| formula | space group | case | method | frequency ω at which the normalized cumulative κL of 100 nm grains reaches 50% [1/cm] | frequency ω at which the normalized cumulative κL of 100 nm grains reaches 90% [1/cm] |
|---|---|---|---|---|---|
| O7 V3 | Pmmn | temperature: 300 K | r2SCAN+U+rVV10 | 94 | 404 |
| O8 S2 V1 | C2/m | temperature: 300 K | r2SCAN+U+rVV10 | 83 | 349 |
| Al2 S4 Zn1 | I-4 | temperature: 600 K | DFT-r2SCAN | 66 | 126 |
| Ca1 Lu2 O4 | Fd-3m | temperature: 300 K | DFT-r2SCAN | 66 | 164 |
| α-PtO2 | P-3m1 | at 300 K | r2SCAN+rVV10 | 144 | 249 |
| Hf1 Pt4 Sb4 Zr2 | I-42m | temperature: 300 K | DFT-r2SCAN | 56 | 141 |
| Ba1 Ga1 Sb1 | P3m1 | temperature: 600 K | r2SCAN+rVV10 | 56 | 91 |
| Cu1 Ga5 Se8 | P-42m | temperature: 600 K | DFT-r2SCAN | 46 | 89 |